## YPS₄ (yttrium thiophosphate) (I4̄), on the lattice of InPS4
RPBE results
direction-averaged hole mass mh (harmonic mean): 1.621 m_0

## ordered K₁.₇₅Na₀.₂₅S (P4̄3m)
r2SCAN+D4 results
remark: doubtful
direction-averaged hole mass mh (harmonic mean): 3.347 m_0

## delafossite CuGaO2 (R-3m)
LDA results
remark: doubtful
direction-averaged hole mass mh (harmonic mean): 1.636 m_0

## ScAlN2 (P-4m2)
LDA results
direction-averaged hole mass mh (harmonic mean): 1.846 m_0